Calculated properties

Compound	System	Functional	Remark	Transition level above valence band of Si (0/-1) [eV]
interstitial H near the interface of SiO2 on Si(111)	3.4 Å into the amorphous SiO2 from interface 1, bonded to 1 O at charge +1, bonded to 1 Si at charge -1	TASK	one site in one model; one charge is only metastable; includes a wider rearrangement of the stack; its rebonding leaves an atom further out short of a bond; the H stays a proton, with its electrons on the stack's own atoms; the same calculation in HSE06 missed its lab check	-0.13